[r2SCAN meta-GGA] orthorhombic Y3PtSn2 (space group No. 62): Y 4d orbital occupancy per atom = 2.0, occupied Y 4d band center relative to the Fermi level = -2.14 eV, Pt 5d orbital occupancy per atom = 9.0, occupied Pt 5d band center relative to the Fermi level = -3.75 eV, Sn 5s orbital occupancy per atom = 1.4, occupied Sn 5s band center relative to the Fermi level = -7.67 eV
[r2SCAN meta-GGA] monoclinic Ta2Nb3Mo2 (space group No. 12): Ta 5d orbital occupancy per atom = 3.9, occupied Ta 5d band center relative to the Fermi level = -1.90 eV, Nb 4d orbital occupancy per atom = 4.2, occupied Nb 4d band center relative to the Fermi level = -1.86 eV, Mo 4d orbital occupancy per atom = 5.3, occupied Mo 4d band center relative to the Fermi level = -2.01 eV
[r²SCAN+U] cubic Tl4PbPu3O12 (space group No. 229): Tl 6s orbital occupancy per atom = 1.8, thallium 6s band centre (filled states only, valence band top at zero) = -2.99 eV, Tl 6p orbital occupancy per atom = 0.4, thallium 6p band centre (filled states only, valence band top at zero) = -3.02 eV, Pb 6s orbital occupancy per atom = 1.7, lead 6s band centre (filled states only, valence band top at zero) = -5.84 eV
[r²SCAN+rVV10] monoclinic C8H7O2RbTe (space group No. 14): Rb 4p orbital occupancy per atom = 6.0, rubidium 4p band centre (filled states only, valence band top at zero) = -10.82 eV, H 1s orbital occupancy per atom = 0.7, hydrogen 1s band centre (filled states only, valence band top at zero) = -6.43 eV, C 2p orbital occupancy per atom = 2.7, carbon 2p band centre (filled states only, valence band top at zero) = -5.83 eV
[r2SCAN meta-GGA] tetragonal Hf2Ni2InBi (space group No. 122): In 5p orbital occupancy per atom = 2.6, indium 5p band centre (filled states only, valence band top at zero) = -2.23 eV, Bi 6s orbital occupancy per atom = 1.6, bismuth 6s band centre (filled states only, valence band top at zero) = -11.90 eV, Bi 6p orbital occupancy per atom = 3.6, bismuth 6p band centre (filled states only, valence band top at zero) = -3.64 eV
[r²SCAN+U] monoclinic KPb2CeBr8 (space group No. 10): Ce 4f orbital occupancy per atom = 1.2, cerium 4f band centre (filled states only, valence band top at zero) = -0.13 eV, Br 4p orbital occupancy per atom = 5.4, bromine 4p band centre (filled states only, valence band top at zero) = -2.10 eV
[r²SCAN+rVV10] tetragonal Ta2S8At (space group No. 97): Ta 5d orbital occupancy per atom = 3.8, S 3p orbital occupancy per atom = 4.2, occupied S 3p band center relative to the Fermi level = -4.09 eV, At 6p orbital occupancy per atom = 5.2, occupied At 6p band center relative to the Fermi level = -1.14 eV
[r²SCAN+rVV10] TlGdP2S6 (space group P21): P 3p orbital occupancy per atom = 2.9, S 3p orbital occupancy per atom = 4.5, sulfur 3p band centre (filled states only, valence band top at zero) = -2.69 eV